Relaxed structures from a DFT study of the ligand transfer F* + Sn(acac)2 → acac* + SnF(acac), which hands acac to a top Sr atom (originally bonded to 7 F) on SrF2(111)

They can include metastable forms and reference structures, such as a clean host or a free molecule. Learned potentials proposed many of the starting structures, and made any amorphous part.

A slab (C10F54H14O4SnSr27), relaxed in r2SCAN+rVV10 with the first 18 atoms held:
110
Lattice="12.2258 0 0 6.1129 10.5879 0 0 0 27.5" pbc="T T F"
F 2.039 3.528 6.001
F 6.114 3.528 6.001
F 10.19 3.528 6
F 4.077 7.057 6.001
F 8.152 7.057 6.001
F 12.227 7.057 6.001
F 6.114 10.587 6.001
F 10.19 10.587 6
F 14.265 10.586 6.001
Sr 4.076 2.352 6.808
Sr 8.152 2.352 6.808
Sr 12.227 2.352 6.808
Sr 6.114 5.881 6.809
Sr 10.189 5.881 6.808
Sr 14.265 5.881 6.808
Sr 8.152 9.41 6.808
Sr 12.227 9.41 6.808
Sr 16.302 9.41 6.809
F 4.075 4.706 7.646
F 8.156 4.704 7.65
F 6.114 8.232 7.635
F 14.263 8.234 7.649
F 2.039 1.176 7.657
F 6.113 1.174 7.656
F 10.19 1.178 7.656
F 12.226 4.702 7.662
F 10.19 8.234 7.656
F 8.152 2.35 9.286
F 4.075 2.352 9.285
F 12.227 2.353 9.293
F 6.12 5.873 9.276
F 10.198 5.882 9.289
F 14.256 5.881 9.284
F 8.155 9.413 9.283
F 12.223 9.412 9.288
F 16.298 9.414 9.277
Sr 2.045 1.183 10.143
Sr 6.104 1.169 10.142
Sr 10.185 1.185 10.136
Sr 4.07 4.706 10.116
Sr 8.172 4.698 10.121
Sr 6.114 8.221 10.088
Sr 10.192 8.246 10.14
Sr 14.259 8.237 10.123
Sr 12.225 4.697 10.155
F 6.123 3.535 10.95
F 16.294 7.065 10.942
F 6.108 10.569 10.938
F 4.064 0.007 11.006
F 8.157 0.003 10.975
F 2.042 3.538 10.986
F 10.194 3.524 11.006
F 8.158 7.051 10.953
F 12.226 7.05 10.987
F 6.104 8.186 12.548
F 2.01 1.184 12.627
F 6.123 1.16 12.612
F 10.19 1.182 12.635
F 4.088 4.747 12.581
F 8.186 4.697 12.61
F 10.199 8.249 12.617
F 14.255 8.252 12.597
F 12.221 4.685 12.667
Sr 6.135 3.553 13.395
Sr 8.156 7.05 13.412
Sr 4.083 7.065 13.417
Sr 6.107 10.489 13.368
Sr 4.026 0.022 13.54
Sr 8.137 -0.001 13.452
Sr 10.176 3.527 13.541
Sr 2.079 3.567 13.489
Sr 12.225 7.076 13.452
F 4.154 2.424 14.118
F 12.253 2.257 14.246
F 14.292 5.949 14.243
F 8.101 9.346 14.183
F 16.3 9.394 14.238
F 8.104 2.346 14.302
F 6.128 5.886 14.262
F 10.186 5.921 14.277
F 12.221 9.417 14.314
O 2.803 1.06 16.139
O 13.665 3.498 16.138
H 9.166 5.273 16.09
H 5.701 1.455 16.154
O 10.755 3.128 16.289
H 8.273 3.765 16.284
Sn 12.509 1.724 16.453
H 14.511 5.921 16.481
C 3.675 1.718 16.75
C 8.909 4.486 16.806
H 4.972 0.009 16.867
C 5.034 1.094 16.944
C 2.433 3.86 16.905
C 3.49 3.044 17.242
C 10.177 3.8 17.213
C 14.597 5.28 17.362
H 8.375 4.92 17.648
H 4.282 3.472 17.842
H 5.48 1.378 17.898
H 13.682 5.421 17.946
H 3.236 5.566 17.958
O 12.55 2.532 18.525
C 10.642 3.956 18.523
C 11.783 3.372 19.089
H 10.059 4.603 19.164
C 12.163 3.73 20.499
H 13.18 4.127 20.497
H 11.489 4.456 20.948
H 12.181 2.822 21.104

A slab (C10F54H14O4SnSr27), relaxed in r2SCAN+rVV10 with the first 18 atoms held:
110
Lattice="12.2258 0 0 6.1129 10.5879 0 0 0 27.5" pbc="T T F"
F 2.039 3.528 6.001
F 6.114 3.528 6.001
F 10.19 3.528 6
F 4.077 7.057 6.001
F 8.152 7.057 6.001
F 12.227 7.057 6.001
F 6.114 10.587 6.001
F 10.19 10.587 6
F 14.265 10.586 6.001
Sr 4.076 2.352 6.808
Sr 8.152 2.352 6.808
Sr 12.227 2.352 6.808
Sr 6.114 5.881 6.809
Sr 10.189 5.881 6.808
Sr 14.265 5.881 6.808
Sr 8.152 9.41 6.808
Sr 12.227 9.41 6.808
Sr 16.302 9.41 6.809
F 2.041 1.176 7.634
F 6.113 1.174 7.647
F 10.19 8.232 7.649
F 10.188 1.175 7.657
F 4.075 4.709 7.65
F 8.153 4.704 7.657
F 12.226 4.705 7.656
F 6.112 8.233 7.655
F 14.268 8.234 7.662
F 4.081 2.361 9.276
F 8.152 2.351 9.285
F 12.224 2.353 9.282
F 6.116 5.883 9.286
F 10.19 5.877 9.289
F 14.26 5.888 9.289
F 8.151 9.405 9.277
F 12.231 9.403 9.284
F 16.301 9.409 9.293
Sr 2.051 1.182 10.088
Sr 6.116 1.17 10.117
Sr 10.18 1.176 10.142
Sr 4.073 4.726 10.122
Sr 8.162 4.699 10.142
Sr 12.215 4.701 10.139
Sr 6.108 8.225 10.135
Sr 10.189 8.227 10.123
Sr 14.272 8.236 10.155
F 0.021 0.002 10.936
F 10.187 10.574 10.943
F 2.042 3.537 10.952
F 6.104 3.534 10.952
F 10.19 3.512 11.005
F 8.145 7.061 10.976
F 12.234 7.061 10.986
F 16.303 7.064 11.005
F 14.254 10.585 10.986
F 2.087 1.19 12.547
F 10.196 1.143 12.624
F 6.071 1.165 12.582
F 4.066 4.74 12.611
F 8.163 4.723 12.609
F 12.21 4.706 12.616
F 6.108 8.231 12.634
F 10.179 8.215 12.599
F 14.284 8.241 12.667
Sr 0.091 0.041 13.365
Sr 4.068 0.001 13.417
Sr 2.045 3.536 13.411
Sr 6.085 3.537 13.399
Sr 8.097 0.017 13.489
Sr 10.195 3.468 13.536
Sr 8.158 7.043 13.454
Sr 12.212 7.047 13.452
Sr 4.084 7.05 13.541
F 8.051 2.387 14.117
F 12.309 2.337 14.177
F 8.167 9.416 14.24
F 12.154 9.4 14.248
F 16.376 9.485 14.249
F 4.066 2.363 14.264
F 6.139 5.847 14.305
F 10.189 5.87 14.323
F 14.231 5.86 14.277
O 9.917 1.948 16.123
H 15.282 5.314 16.091
O 14.595 10.122 16.13
H 9.478 4.422 16.349
H 4.81 5.293 16.273
O 16.354 7.761 16.291
H 12.081 9.631 16.507
Sn 16.698 9.977 16.456
C 8.903 2.371 16.717
H 7.747 4.198 16.721
C 3.872 5.482 16.802
C 7.676 0.22 16.901
C 8.761 3.857 16.944
C 7.852 1.545 17.22
C 16.06 6.922 17.213
C 12.598 10.043 17.377
H 3.767 4.801 17.644
H 7.083 2.021 17.815
H 5.805 0.065 17.969
H 8.949 4.075 17.999
H 12.943 9.192 17.972
C 15.693 7.244 18.524
O 15.97 9.608 18.526
C 15.629 8.524 19.092
H 15.427 6.415 19.165
C 15.132 8.672 20.503
H 14.272 9.345 20.503
H 14.852 7.723 20.955
H 15.907 9.151 21.104

A slab (C10F54H14O4SnSr27), relaxed in r2SCAN+rVV10 with the first 18 atoms held:
110
Lattice="12.2258 0 0 6.1129 10.5879 0 0 0 27.5" pbc="T T F"
F 2.039 3.528 6.001
F 6.114 3.528 6.001
F 10.19 3.528 6
F 4.077 7.057 6.001
F 8.152 7.057 6.001
F 12.227 7.057 6.001
F 6.114 10.587 6.001
F 10.19 10.587 6
F 14.265 10.586 6.001
Sr 4.076 2.352 6.808
Sr 8.152 2.352 6.808
Sr 12.227 2.352 6.808
Sr 6.114 5.881 6.809
Sr 10.189 5.881 6.808
Sr 14.265 5.881 6.808
Sr 8.152 9.41 6.808
Sr 12.227 9.41 6.808
Sr 16.302 9.41 6.809
F 12.226 4.705 7.648
F 6.114 8.234 7.65
F 10.189 8.234 7.645
F 14.265 8.233 7.638
F 2.039 1.175 7.651
F 6.116 1.177 7.656
F 10.188 1.177 7.659
F 4.078 4.705 7.653
F 8.151 4.701 7.666
F 4.08 2.353 9.282
F 8.152 2.353 9.294
F 12.224 2.351 9.283
F 6.119 5.877 9.289
F 10.182 5.877 9.286
F 14.268 5.875 9.28
F 8.149 9.411 9.284
F 12.227 9.415 9.28
F 16.303 9.415 9.283
Sr 2.038 1.176 10.125
Sr 6.116 1.188 10.14
Sr 10.186 1.185 10.146
Sr 4.087 4.697 10.134
Sr 12.222 4.698 10.119
Sr 6.115 8.236 10.123
Sr 10.184 8.236 10.116
Sr 14.267 8.231 10.096
Sr 8.149 4.693 10.164
F 12.227 7.057 10.937
F 4.084 0.013 10.96
F 12.219 0.01 10.975
F 2.04 3.526 10.964
F 6.111 3.527 11.011
F 10.196 3.533 10.997
F 8.147 7.046 10.978
F 4.078 7.055 10.953
F 14.26 10.576 10.97
F 2.041 1.163 12.598
F 6.13 1.184 12.637
F 10.165 1.183 12.638
F 4.069 4.698 12.618
F 12.246 4.7 12.597
F 14.27 8.216 12.563
F 6.112 8.264 12.59
F 10.178 8.271 12.57
F 8.148 4.654 12.676
Sr 4.083 0.001 13.434
Sr 14.261 3.529 13.433
Sr 8.145 7.07 13.444
Sr 12.239 7.06 13.387
Sr 16.293 7.062 13.411
Sr 14.246 10.513 13.43
Sr 12.221 0.004 13.453
Sr 10.237 3.563 13.514
Sr 6.088 3.531 13.552
F 10.218 5.968 14.119
F 6.085 5.941 14.175
F 12.214 9.349 14.226
F 8.178 2.245 14.333
F 12.261 2.342 14.255
F 4.023 2.357 14.273
F 14.262 5.889 14.268
F 8.155 9.416 14.292
F 16.292 9.388 14.256
H 3.642 0.954 16.095
O 6.977 3.833 16.13
O 9.74 4.039 16.151
H 10.71 10.038 16.235
O 6.399 1.183 16.364
H 4.936 5.26 16.391
H 11.592 5.672 16.477
Sn 8.382 2.152 16.614
C 7.042 5.012 16.631
C 9.516 5.197 16.624
C 4.245 0.336 16.769
H 10.541 7.089 16.782
C 8.229 5.707 16.871
C 5.735 5.628 17.032
C 10.707 6.033 16.998
H 5.765 6.716 17.015
C 5.434 1.151 17.193
H 8.153 6.691 17.317
H 3.618 0.037 17.606
H 5.512 5.303 18.054
H 10.881 5.936 18.075
C 5.374 1.813 18.429
O 7.554 2.767 18.6
H 4.449 1.706 18.979
C 6.378 2.573 19.042
H 6.367 4.261 20.34
C 6.09 3.206 20.377
H 5.049 3.107 20.676
H 6.727 2.741 21.133

A slab (C5F53H7O2Sr27), relaxed in r2SCAN+rVV10 with the first 18 atoms held:
94
Lattice="12.2258 0 0 6.1129 10.5879 0 0 0 27.5" pbc="T T F"
F 2.039 3.528 6.001
F 6.114 3.528 6.001
F 10.19 3.528 6
F 4.077 7.057 6.001
F 8.152 7.057 6.001
F 12.227 7.057 6.001
F 6.114 10.587 6.001
F 10.19 10.587 6
F 14.265 10.586 6.001
Sr 4.076 2.352 6.808
Sr 8.152 2.352 6.808
Sr 12.227 2.352 6.808
Sr 6.114 5.881 6.809
Sr 10.189 5.881 6.808
Sr 14.265 5.881 6.808
Sr 8.152 9.41 6.808
Sr 12.227 9.41 6.808
Sr 16.302 9.41 6.809
F 12.228 4.705 7.648
F 6.114 8.232 7.633
F 10.191 8.234 7.649
F 2.04 1.177 7.651
F 6.116 1.177 7.656
F 10.187 1.177 7.655
F 4.073 4.704 7.66
F 8.154 4.701 7.658
F 14.264 8.232 7.658
F 4.08 2.354 9.284
F 8.15 2.352 9.298
F 12.226 2.356 9.283
F 6.114 5.868 9.285
F 10.193 5.879 9.284
F 14.261 5.88 9.288
F 8.159 9.414 9.276
F 12.23 9.414 9.282
F 16.296 9.413 9.284
Sr 2.044 1.186 10.131
Sr 6.113 1.177 10.133
Sr 10.188 1.187 10.139
Sr 4.059 4.693 10.142
Sr 8.163 4.695 10.147
Sr 12.23 4.707 10.13
Sr 6.121 8.231 10.081
Sr 10.196 8.237 10.124
Sr 14.255 8.227 10.137
F 4.085 7.058 10.939
F 8.156 7.056 10.948
F 6.118 10.58 10.935
F 4.086 0.002 10.97
F 2.034 3.52 11.003
F 6.095 3.536 10.997
F 10.211 3.537 11.013
F 12.218 7.074 10.99
F 14.254 10.565 10.986
F 6.13 8.222 12.546
F 2.071 1.166 12.598
F 6.118 1.183 12.619
F 10.163 1.163 12.598
F 8.15 4.692 12.621
F 12.287 4.767 12.572
F 10.195 8.254 12.602
F 4.004 4.731 12.651
F 14.263 8.156 12.652
Sr 8.153 0.007 13.448
Sr 4.156 7.079 13.383
Sr 8.137 7.066 13.413
Sr 6.125 10.545 13.386
Sr 4.076 0.008 13.451
Sr 6.112 3.528 13.464
Sr 14.191 3.506 13.544
Sr 10.265 3.552 13.539
Sr 12.17 7.053 13.496
F 12.234 2.184 14.12
F 10.091 5.969 14.227
F 16.314 9.406 14.241
F 4.068 2.357 14.286
F 8.16 2.355 14.293
F 6.119 5.892 14.27
F 8.149 9.397 14.252
F 12.235 9.411 14.267
O 14.493 5.985 14.732
O 12.181 4.53 15.28
C 14.306 6.396 15.938
H 15.55 8.154 15.954
C 12.143 5.223 16.321
H 4.117 6.676 16.501
C 15.402 7.238 16.536
H 10.066 5.418 16.641
C 13.169 6.131 16.697
C 10.936 5.084 17.213
H 10.788 4.029 17.452
H 15.204 7.515 17.57
H 13.095 6.604 17.666
H 11.01 5.661 18.133

A slab (C10F54H14O4SnSr27), relaxed in r2SCAN+rVV10 with the first 18 atoms held:
110
Lattice="12.2258 0 0 6.1129 10.5879 0 0 0 27.5" pbc="T T F"
F 2.039 3.528 6.001
F 6.114 3.528 6.001
F 10.19 3.528 6
F 4.077 7.057 6.001
F 8.152 7.057 6.001
F 12.227 7.057 6.001
F 6.114 10.587 6.001
F 10.19 10.587 6
F 14.265 10.586 6.001
Sr 4.076 2.352 6.808
Sr 8.152 2.352 6.808
Sr 12.227 2.352 6.808
Sr 6.114 5.881 6.809
Sr 10.189 5.881 6.808
Sr 14.265 5.881 6.808
Sr 8.152 9.41 6.808
Sr 12.227 9.41 6.808
Sr 16.302 9.41 6.809
F 12.226 4.706 7.647
F 10.188 8.234 7.649
F 14.265 8.232 7.635
F 2.038 1.174 7.655
F 6.115 1.178 7.656
F 10.189 1.177 7.657
F 4.08 4.704 7.65
F 8.151 4.702 7.663
F 6.114 8.235 7.655
F 4.077 2.35 9.285
F 8.152 2.353 9.293
F 12.225 2.352 9.285
F 6.122 5.882 9.289
F 10.181 5.88 9.284
F 14.27 5.873 9.277
F 8.148 9.412 9.287
F 12.224 9.414 9.278
F 16.305 9.413 9.283
Sr 2.03 1.17 10.139
Sr 6.11 1.186 10.137
Sr 10.194 1.184 10.143
Sr 4.095 4.698 10.122
Sr 12.22 4.705 10.118
Sr 6.117 8.244 10.136
Sr 10.184 8.237 10.122
Sr 14.265 8.222 10.09
Sr 8.149 4.697 10.156
F 12.22 7.065 10.944
F 14.259 10.57 10.941
F 4.082 0.004 10.973
F 12.215 0.006 11.004
F 2.046 3.534 10.952
F 6.117 3.525 11.005
F 10.192 3.537 10.99
F 4.082 7.052 10.952
F 8.151 7.05 10.985
F 2.045 1.159 12.608
F 6.115 1.183 12.635
F 10.163 1.184 12.627
F 4.105 4.698 12.611
F 12.237 4.741 12.585
F 6.124 8.248 12.612
F 14.258 8.189 12.551
F 10.18 8.252 12.595
F 8.145 4.685 12.666
Sr 2.055 3.55 13.401
Sr 4.08 7.05 13.412
Sr 12.235 7.064 13.415
Sr 14.259 10.492 13.374
Sr 12.183 0.018 13.523
Sr 6.097 3.53 13.542
Sr 10.226 3.565 13.496
Sr 8.15 7.073 13.452
Sr 10.176 10.587 13.45
F 12.3 2.413 14.134
F 8.176 2.26 14.243
F 10.218 5.95 14.235
F 12.224 9.392 14.236
F 16.26 9.35 14.188
F 4.024 2.345 14.297
F 6.11 5.926 14.273
F 14.278 5.886 14.263
F 8.145 9.417 14.311
O 9.512 3.56 16.149
H 5.046 5.3 16.084
O 10.863 1.134 16.186
H 1.534 1.479 16.188
H 4.16 3.784 16.245
O 6.641 3.154 16.274
Sn 8.401 1.747 16.462
H 10.339 5.995 16.468
C 11.744 1.796 16.784
C 4.785 4.5 16.785
H 0.781 0.07 16.949
C 10.506 3.938 16.905
C 0.865 1.155 16.993
C 11.569 3.13 17.248
C 6.052 3.817 17.197
C 10.438 5.361 17.352
H 4.239 4.92 17.627
H 12.364 3.568 17.837
H 1.322 1.458 17.935
H 9.528 5.496 17.945
H 11.305 5.659 17.938
O 8.43 2.565 18.53
C 6.506 3.969 18.512
C 7.647 3.394 19.088
H 5.912 4.608 19.151
C 8.01 3.756 20.502
H 9.012 4.19 20.506
H 7.309 4.455 20.953
H 8.059 2.846 21.101

A slab (C10F54H14O4SnSr27), relaxed in r2SCAN+rVV10 with the first 18 atoms held:
110
Lattice="12.2258 0 0 6.1129 10.5879 0 0 0 27.5" pbc="T T F"
F 2.039 3.528 6.001
F 6.114 3.528 6.001
F 10.19 3.528 6
F 4.077 7.057 6.001
F 8.152 7.057 6.001
F 12.227 7.057 6.001
F 6.114 10.587 6.001
F 10.19 10.587 6
F 14.265 10.586 6.001
Sr 4.076 2.352 6.808
Sr 8.152 2.352 6.808
Sr 12.227 2.352 6.808
Sr 6.114 5.881 6.809
Sr 10.189 5.881 6.808
Sr 14.265 5.881 6.808
Sr 8.152 9.41 6.808
Sr 12.227 9.41 6.808
Sr 16.302 9.41 6.809
F 4.076 4.705 7.648
F 6.115 8.233 7.639
F 10.189 8.234 7.65
F 14.264 8.234 7.646
F 2.037 1.176 7.659
F 6.114 1.175 7.651
F 10.191 1.177 7.657
F 8.154 4.705 7.652
F 12.226 4.702 7.666
F 4.073 2.351 9.283
F 8.155 2.353 9.283
F 12.228 2.353 9.294
F 6.118 5.875 9.28
F 10.194 5.878 9.289
F 14.259 5.877 9.286
F 8.153 9.416 9.283
F 12.225 9.411 9.284
F 16.303 9.416 9.28
Sr 2.036 1.185 10.146
Sr 6.113 1.176 10.126
Sr 10.192 1.188 10.14
Sr 4.072 4.698 10.119
Sr 8.163 4.697 10.132
Sr 6.117 8.232 10.096
Sr 10.191 8.236 10.123
Sr 14.26 8.236 10.116
Sr 12.224 4.693 10.163
F 4.077 7.058 10.936
F 4.069 0.01 10.976
F 8.16 0.013 10.963
F 2.046 3.533 10.997
F 6.116 3.525 10.962
F 10.186 3.527 11.009
F 12.223 7.046 10.977
F 8.154 7.056 10.953
F 6.11 10.576 10.971
F 2.015 1.182 12.64
F 6.115 1.163 12.599
F 10.206 1.184 12.637
F 4.098 4.699 12.596
F 8.143 4.697 12.616
F 6.12 8.218 12.563
F 10.188 8.265 12.591
F 14.254 8.272 12.57
F 12.225 4.653 12.674
Sr 8.159 0 13.436
Sr 6.111 3.527 13.432
Sr 4.09 7.061 13.386
Sr 8.143 7.063 13.412
Sr 12.222 7.07 13.442
Sr 6.097 10.514 13.431
Sr 4.07 0.004 13.454
Sr 10.163 3.532 13.546
Sr 2.088 3.563 13.511
F 14.296 5.968 14.113
F 10.162 5.94 14.162
F 16.291 9.351 14.229
F 12.251 2.247 14.336
F 4.11 2.341 14.258
F 8.099 2.357 14.272
F 6.112 5.891 14.27
F 8.141 9.386 14.26
F 12.231 9.416 14.296
H 7.708 0.963 16.094
O 11.046 3.849 16.124
O 13.811 4.049 16.149
H 14.783 10.053 16.241
O 10.466 1.199 16.367
H 9.004 5.272 16.378
H 3.44 5.684 16.476
Sn 12.451 2.168 16.617
C 11.113 5.034 16.608
C 13.588 5.211 16.611
C 8.313 0.351 16.771
C 12.301 5.73 16.842
H 14.616 7.101 16.782
H 9.836 6.747 16.948
C 9.808 5.659 17.001
C 14.779 6.043 16.993
C 9.499 1.173 17.193
H 12.227 6.72 17.275
H 7.687 0.052 17.61
H 9.594 5.368 18.035
H 14.947 5.94 18.07
C 9.435 1.845 18.423
O 11.618 2.792 18.596
H 8.508 1.745 18.97
C 10.44 2.604 19.035
H 10.416 4.304 20.317
C 10.151 3.247 20.365
H 9.112 3.141 20.67
H 10.797 2.796 21.122

A slab (C10F54H14O4SnSr27), relaxed in r2SCAN+rVV10 with the first 18 atoms held:
110
Lattice="12.2258 0 0 6.1129 10.5879 0 0 0 27.5" pbc="T T F"
F 2.039 3.528 6.001
F 6.114 3.528 6.001
F 10.19 3.528 6
F 4.077 7.057 6.001
F 8.152 7.057 6.001
F 12.227 7.057 6.001
F 6.114 10.587 6.001
F 10.19 10.587 6
F 14.265 10.586 6.001
Sr 4.076 2.352 6.808
Sr 8.152 2.352 6.808
Sr 12.227 2.352 6.808
Sr 6.114 5.881 6.809
Sr 10.189 5.881 6.808
Sr 14.265 5.881 6.808
Sr 8.152 9.41 6.808
Sr 12.227 9.41 6.808
Sr 16.302 9.41 6.809
F 6.114 1.174 7.65
F 4.076 4.704 7.646
F 6.114 8.233 7.648
F 14.265 8.235 7.639
F 2.039 1.175 7.65
F 10.189 1.177 7.653
F 8.155 4.705 7.666
F 12.224 4.705 7.657
F 10.189 8.232 7.659
F 4.077 2.349 9.284
F 8.152 2.358 9.289
F 12.224 2.354 9.282
F 6.121 5.877 9.287
F 10.188 5.88 9.294
F 14.259 5.879 9.28
F 8.154 9.407 9.283
F 12.222 9.407 9.283
F 16.305 9.416 9.28
Sr 2.038 1.173 10.124
Sr 6.112 1.174 10.122
Sr 10.191 1.189 10.134
Sr 4.077 4.699 10.116
Sr 12.214 4.701 10.14
Sr 6.121 8.234 10.119
Sr 10.182 8.226 10.147
Sr 14.264 8.236 10.096
Sr 8.163 4.708 10.165
F 4.076 7.058 10.937
F 0.002 0.003 10.963
F 8.153 0.001 10.953
F 6.126 3.529 10.978
F 10.192 3.526 11.012
F 14.247 3.528 10.959
F 8.143 7.061 10.998
F 12.237 7.058 10.974
F 10.183 10.575 10.975
F 2.047 1.182 12.597
F 6.089 1.157 12.59
F 10.199 1.175 12.619
F 4.048 4.675 12.57
F 12.209 4.716 12.64
F 10.193 8.208 12.638
F 14.273 8.245 12.565
F 6.106 8.256 12.596
F 8.198 4.726 12.676
Sr 6.105 3.514 13.442
Sr 14.259 3.531 13.43
Sr 12.295 7.076 13.436
Sr 16.292 7.067 13.388
Sr 6.115 10.586 13.433
Sr 14.264 10.575 13.411
Sr 8.094 7.082 13.512
Sr 10.187 10.577 13.452
Sr 10.199 3.506 13.555
F 6.022 5.859 14.104
F 8.116 2.295 14.175
F 14.323 5.898 14.234
F 12.252 2.308 14.28
F 4.068 2.351 14.292
F 10.259 5.962 14.341
F 8.142 9.445 14.253
F 12.249 9.411 14.257
F 16.295 9.404 14.265
H 13.703 2.74 16.113
O 9.485 4.122 16.13
H 14.464 4.357 16.185
O 7.886 6.388 16.153
H 9.305 1.635 16.384
O 12.063 4.994 16.363
H 5.539 7.145 16.488
C 8.437 3.569 16.623
C 7.004 5.596 16.609
Sn 10.206 6.185 16.624
H 4.851 5.507 16.701
C 13.916 3.602 16.754
C 7.227 4.227 16.85
H 7.634 1.599 17.018
C 8.582 2.134 17.028
C 5.666 6.178 16.972
C 12.6 4.187 17.187
H 6.417 3.654 17.286
H 2.293 3.255 17.592
H 8.982 2.113 18.048
H 5.627 6.327 18.056
C 12.071 3.784 18.421
O 10.118 5.143 18.601
H 12.646 3.049 18.968
C 10.899 4.241 19.039
H 9.458 3.388 20.354
C 10.514 3.664 20.374
H 11.117 2.803 20.654
H 10.622 4.439 21.136
